Ag2Zn3 [C2/m] | r2SCAN | electric field gradient Vzz at Ag 0.86 ×10²¹ V/m² | asymmetry parameter of the electric field gradient at Ag 0.58
PdSr2Zn3 [Fmmm] | r2SCAN | electric field gradient Vzz at Pd 6.44 ×10²¹ V/m² | asymmetry parameter of the electric field gradient at Pd 0.12 | magnitude of CQ(Pd) 103 MHz | highest-frequency Pd NQR line 30.7 MHz